## a free-standing (010) film of 6 cation layers cut from polar orthorhombic (Pca21) Hf0.5Zr0.5O2, polar axis c, Hf and Zr in alternate planes, at +1.5% biaxial strain, bare
r²SCAN+rVV10 results
remark: not checked against measurements
energy of the corresponding bulk at the same strain with respect to unstrained monoclinic (P21/c) bulk: 57.3 meV per cation

## unsupported 8-cation-layer (011) slab cleaved from ferroelectric o-ZrO₂ (Pca21), biaxially strained by -3%, bare surfaces, polar axis [001], surface polarity assigned as cut
LDA on r²SCAN+rVV10 geometries results
remark: not checked against measurements
energy of the corresponding bulk at the same strain with respect to unstrained monoclinic (P21/c) bulk: 64.5 meV per cation

## unsupported 6-cation-layer (010) slab cleaved from ferroelectric o-HfO₂ (Pca21), polar axis along c, under +1.5% biaxial strain, clean surfaces
PBEsol on r²SCAN+rVV10 geometries results
remark: not checked against measurements
energy of the corresponding bulk at the same strain with respect to unstrained monoclinic (P21/c) bulk: 78.4 meV per cation